DFT results

formula	functional	remark	log10(k_d/s⁻¹) for desorption at 200 °C	log10(k_d/s⁻¹) for desorption at 300 °C	log10(k_d/s⁻¹) for desorption at 400 °C
SiH2I2 adsorbed on Mo(111)	detailed balance with unit sticking on optB88-vdW//rev-vdW-DF2	the same calculation in rev-vdW-DF2 missed its lab check on binding energies; some starts fell apart, so it may be short-lived	2.3	4.7	6.3